Computed values

When Ti substituting for V in Nb2VAu2 [I4/mmm] (1 in 5) is calculated with r²SCAN+rVV10, the electronic density of states near the Fermi level (within about 0.4 eV) is 0.705 states/eV per atom.
We ran DFT (r2SCAN) on neutral Se on the Te site (site 1 of 3) in Cd₈SSe₂Te₅ [Pmm2, #25] (32-atom host supercell) and found that its theoretical largest spacing between adjacent energy levels near the Fermi level is 0.797 eV and its theoretical energy gap between occupied and unoccupied states is 0.797 eV.